First-principles data

MgLa3O (Pm-3m) (at 0.5 GPa) was studied in vdW-DF2, where its density of states within about 0.2 eV of the Fermi level equals 0.880 states/eV per atom.

Within r2SCAN, V5Cr4 (I4/mmm, tetragonal) is found to have a density of states within about 0.2 eV of the Fermi level of 0.956 states/eV per atom.

Within HSE06, Sc6O (P-31m, trigonal) is found to have a density of states within about 0.2 eV of the Fermi level of 0.972 states/eV per atom.

EuNiSnGe2 (I4mm, tetragonal) was studied in r2SCAN, where its density of states within about 0.2 eV of the Fermi level equals 0.503 states/eV per atom, its spin polarisation near the Fermi level equals 36.85 % and its largest spin moment on one atom equals 6.481 μB.

Within PBEsol, MgSnSTe (P4/mmm, tetragonal) (at 2 gigapascals) is found to have a density of states within about 0.2 eV of the Fermi level of 0.055 states/eV per atom.

Within PBEsol, TiNb2TaSi4 (Pmm2, orthorhombic) (fixed TiMo2TaSi4 cell) (remark: doubtful) is found to have a density of states within about 0.2 eV of the Fermi level of 0.466 states/eV per atom.

Within vdW-DF2, Cu2Ni3Sn2 (C2/m) (at 3 GPa) is found to have a density of states within about 0.2 eV of the Fermi level of 0.613 states/eV per atom.

antiperovskite FeCo3N (-1.2% uniaxial strain parallel to [110]) was studied in SCAN, where its density of states within about 0.2 eV of the Fermi level equals 0.587 states/eV per atom, its spin polarisation near the Fermi level equals -72.44 % and its largest spin moment on one atom equals 3.219 μB.

TaMo7 (P4/mmm, tetragonal) was studied in LDA, where its density of states within about 0.2 eV of the Fermi level equals 0.538 states/eV per atom.

CoSn2 (I4/mcm, tetragonal) (-2.25% uniaxial strain parallel to [001]) was studied in vdW-DF3-opt2, where its density of states within about 0.2 eV of the Fermi level equals 0.472 states/eV per atom.

V5Pt (C2/m, monoclinic) was studied in PBEsol, where its density of states within about 0.2 eV of the Fermi level equals 0.763 states/eV per atom, its shear modulus (Hill average) equals 84.69 GPa, its Young's modulus (Hill average) equals 225.8 GPa, its Poisson's ratio (Hill average) equals 0.333, its longitudinal speed of sound in a polycrystal equals 5.986 km/s and its transverse speed of sound in a polycrystal equals 2.995 km/s.

Within HISS, V3Co (Pm-3n) (+2% biaxial strain in the (110) plane, other dimensions held) is found to have a density of states within about 0.2 eV of the Fermi level of 0.264 states/eV per atom, an energy relative to the unstrained cell of 16.91 meV/atom and a mean in-plane stress, positive in tension of 10.80 GPa.